HSE06+D3 predicts that C14H4Se12 in P21 (on the lattice of C14H4S12) has a calculated smallest valence-to-conduction band gap at the same k-point of 1.737 eV and a directionally averaged hole effective mass (harmonic mean) of 0.910 m_e.
WC gives SrZnSi in #187 (in the unit cell of LaZnSi) a density of states within about 0.2 eV of the Fermi energy of 0.404 states/eV per atom and a mean Fermi speed of 3.710 10⁵ m/s.